Simulation summary

Task: estimate the DFT (PBEsol) result for HgCs2I4 (P21).
Answer: lattice parameter a 7.809 Å, unit cell dimension b 8.339 Å and unit-cell edge length c 10.86 Å

Q: What does DFT (r2SCAN) give for Se incorporated on the Sb sublattice (Se_Sb) (site 1 of 4) in Al6NAsSb4 (C2) (1-in-16 replacement)?
A: The lattice parameter a is 5.757 Å, the unit cell dimension b is 17.13 Å, the unit-cell edge length c is 5.783 Å, the mean distance between the dopant and its 4 nearest neighbours is 2.542 Å and the change in cell volume per atom is -0.818 %.

Q: What does DFT (r2SCAN) give for P substituting for S in Y6CuSe3S2 (C2/m) (1 in 8)?
A: The lattice parameter a is 6.954 Å, the unit cell dimension b is 12.04 Å, the unit-cell edge length c is 7.018 Å, the mean distance between the dopant and its 6 nearest neighbours is 2.779 Å and the change in cell volume per atom is 0.248 %.

Task: estimate the DFT (r2SCAN) result for Ga substituting for Al in BaSb2Al2O7 (R32) (1 in 8).
Answer: lattice parameter a 5.466 Å, unit-cell edge length c 24.08 Å, mean distance between the dopant and its 4 nearest neighbours 1.838 Å and change in cell volume per atom 0.644 %

Q: What does DFT (r2SCAN) give for AgPd14Sc (P4/mmm)?
A: The lattice parameter a is 5.558 Å and the unit-cell edge length c is 7.888 Å.

Q: What does DFT (PBEsol) give for Ag2SiTe3 (Cc)?
A: The lattice parameter a is 7.455 Å, the unit cell dimension b is 13.29 Å and the unit-cell edge length c is 7.439 Å.

Q: What does DFT (PBEsol) give for Ti4RhCo (P4/mmm)?
A: The lattice parameter a is 2.995 Å and the unit-cell edge length c is 9.573 Å.

Q: What does DFT (r2SCAN) give for S incorporated on the Cl sublattice (S_Cl) in NbRb2Cl6 (Fm-3m) (1-in-24 replacement)?
A: The lattice parameter a is 10.09 Å, the average distance from the dopant atom to the nearest neighboring atom is 2.191 Å and the change in cell volume per atom is 0.410 %.

Task: estimate the DFT (PBEsol) result for Cl incorporated on the N sublattice (Cl_N) (site 5 of 8) in NbTiCr2N4 (P1) (1-in-16 replacement).
Answer: lattice parameter a 2.993 Å, unit cell dimension b 5.150 Å, unit-cell edge length c 9.997 Å, mean distance between the dopant and its 6 nearest neighbours 2.406 Å and change in cell volume per atom 3.183 %

Task: estimate the DFT (r2SCAN) result for MgCu9In2 (C2/m).
Answer: lattice parameter a 8.559 Å, unit cell dimension b 4.941 Å and unit-cell edge length c 8.504 Å

Task: estimate the DFT (r2SCAN) result for ordered Ga0.25Al0.75N (I-42m).
Answer: lattice parameter a 4.402 Å and unit-cell edge length c 8.800 Å

Q: What does DFT (r2SCAN) give for Ni incorporated on the Fe sublattice (Ni_Fe) in FeTa4P (P4/mcc) (1-in-4 replacement)?
A: The lattice parameter a is 6.096 Å, the unit-cell edge length c is 5.019 Å, the mean distance between the dopant and its 10 nearest neighbours is 2.554 Å and the change in cell volume per atom is -0.297 %.

Q: What does DFT (r2SCAN) give for C incorporated on the O sublattice (C_O) (4-fold site) in Ir3Ca5O12 (P-62m) (1-in-24 replacement)?
A: The lattice parameter a is 9.384 Å, the unit-cell edge length c is 3.199 Å, the mean distance between the dopant and its 2 nearest neighbours is 1.811 Å and the change in cell volume per atom is 0.815 %.

Task: estimate the DFT (r2SCAN) result for Bi incorporated on the Te sublattice (Bi_Te) (site 2 of 2) in In3Y2LaTe6 (C2/m) (1-in-18 replacement).
Answer: lattice parameter a 7.779 Å, unit cell dimension b 13.46 Å, unit-cell edge length c 8.405 Å, mean distance between the dopant and its 6 nearest neighbours 3.198 Å and change in cell volume per atom -0.972 %

Q: What does DFT (r2SCAN) give for Cl incorporated on the S sublattice (Cl_S) (site 3 of 3) in a sheet of ordered PtS1.5Se0.5 (1-in-18 replacement)?
A: The lattice parameter a is 3.582 Å, the unit cell dimension b is 6.202 Å, the z_max − z_min of the atomic positions is 2.834 Å, the mean distance between the dopant and its 3 nearest neighbours is 2.570 Å and the relative change in area per atom is 0.237 %.

Q: What does DFT (r2SCAN) give for MgCdZnSe3 (Cm)?
A: The lattice parameter a is 13.87 Å, the unit cell dimension b is 4.168 Å and the unit-cell edge length c is 5.930 Å.

Q: What does DFT (r2SCAN) give for Ge substituting for As (next to 4 Ga) in InGa2As3 (P31m) (1 in 18)?
A: The lattice parameter a is 7.095 Å, the unit-cell edge length c is 6.762 Å, the mean distance between the dopant and its 4 nearest neighbours is 2.447 Å and the change in cell volume per atom is -0.013 %.

Q: What does DFT (r2SCAN) give for Bi incorporated on the Sn sublattice (Bi_Sn) in SnY2Te4 (P-1) (1-in-5 replacement)?
A: The lattice parameter a is 4.391 Å, the unit cell dimension b is 7.631 Å, the unit-cell edge length c is 8.569 Å, the mean distance between the dopant and its 6 nearest neighbours is 3.195 Å and the change in cell volume per atom is -0.519 %.

Task: estimate the DFT (r2SCAN) result for Sc incorporated on the W sublattice (Sc_W) in Rh3W (P63/mmc) (1-in-6 replacement).
Answer: lattice parameter a 5.469 Å, unit-cell edge length c 4.366 Å, mean distance between the dopant and its 12 nearest neighbours 2.752 Å and change in cell volume per atom 0.700 %

Task: estimate the DFT (r2SCAN) result for PdTi2N (R-3m).
Answer: lattice parameter a 2.957 Å and unit-cell edge length c 20.11 Å

Q: What does DFT (PBEsol) give for Cu substituting for Ge in MnGaGe (P4/nmm) (1 in 8)?
A: The lattice parameter a is 3.838 Å, the unit-cell edge length c is 5.834 Å, the mean distance between the dopant and its 9 nearest neighbours is 2.529 Å and the change in cell volume per atom is -0.722 %.

Q: What does DFT (r2SCAN) give for Cu5Pd2Rh (I4/mmm)?
A: The lattice parameter a is 3.846 Å, the unit-cell edge length c is 13.77 Å, the density is 10.33 g/cm^3, the average nearest-neighbor distance ⟨d_NN⟩ is 2.560 Å and the closest atom–atom distance is 2.541 Å.

Task: estimate the DFT (r2SCAN) result for a sheet of ZnMoO4.
Answer: lattice parameter a 4.752 Å, unit cell dimension b 4.820 Å and z_max − z_min of the atomic positions 4.433 Å

Task: estimate the DFT (r2SCAN) result for Ba substituting for Sr in SrRhAs (P63/mmc) (1 in 8).
Answer: lattice parameter a 4.189 Å, unit-cell edge length c 9.240 Å, mean distance between the dopant and its 12 nearest neighbours 3.375 Å and change in cell volume per atom 1.265 %